Computed values

compound	space group	case	theory	remark	ΔE_f [eV per atom]
tetragonal Hf₆Ga₂B	#123	-	MS2	doubtful: it includes the strain energy of another functional's geometry	-0.29
monoclinic SnTiSSe₃	#6	-	vdW-DF2	doubtful: it includes the strain energy of another functional's geometry	-0.67
tetragonal CeYNi₂Bi₂	#115	-	r2SCAN	doubtful: it includes the strain energy of another functional's geometry	-0.73
rhombohedral CoRhCl₆	#148	-	PBEsol	-	-0.57
hexagonal LuNi₅	#191	-	PET-OMat-S (machine-learned potential)	-	-0.34
orthorhombic Co₂IrNi₂Al₅	#38	-	MS1	doubtful: it includes the strain energy of another functional's geometry	-0.73
orthorhombic Au₇Ni₂In₂	#71	-	MACE-MPA-0 (machine-learned potential)	-	-0.03
tetragonal ZrCo₄Al₅	#123	-	LDA	doubtful: it includes the strain energy of another functional's geometry	-0.62
tetragonal CuBiSb	#107	-	LDA	doubtful: it includes the strain energy of another functional's geometry	0.22
tetragonal SrY₂Cl₈	#123	-	vdW-DF-C09	-	-2.64
tetragonal NbRu₅Al₄	#123	-	PBEsol	-	-0.59
ScSeTe	P-1	-	WC	doubtful: it includes the strain energy of another functional's geometry	-1.14
BaLaMn2S5	P4/mmm	-	PBEsol	-	-1.38
orthorhombic PuSn₂	#65	-	PET-OMat-S (machine-learned potential)	doubtful: it relaxed to a cell whose proportions differ from the given one's by over 8%	-0.29
trigonal Mg₄BC	#164	P-3m1-ordered, unlike-pair fraction 100%	PBEsol	-	0.07
tetragonal titanium orthosilicate (TiSiO₄)	#119	-	r2SCAN	-	-3.06
orthorhombic AlB₅N₃P₃	#38	-	OFR2	doubtful: it includes the strain energy of another functional's geometry	-0.20
CsCl-type LaIn	Pm-3m	-	HSE06	-	-0.63
orthorhombic CP₂OSe₂	#19	-	r²SCAN+D3(BJ)	-	0.46
tetragonal dicobalt boride (Co₂B)	#140	ferromagnetic configuration	AM05	doubtful: it includes the strain energy of another functional's geometry	-0.30
orthorhombic InB₂N₂As	#42	-	rev-vdW-DF2	-	-0.22
WSO₆	-	isolated sheet	PBEsol	-	-1.35
cubic V₆WSi	#200	-	HSE06	-	-0.26
trigonal HfTi₃MoSe₁₀	#156	-	LDA	doubtful: it includes the strain energy of another functional's geometry	-1.05